Within PBEsol, triclinic CuO₄W (uniaxial strain ε = +2% along [001]) is found to have a theoretical bandgap of 0.00 eV. Experiment gives unstrained CuO4W (P-1) a band gap of 2.25 eV.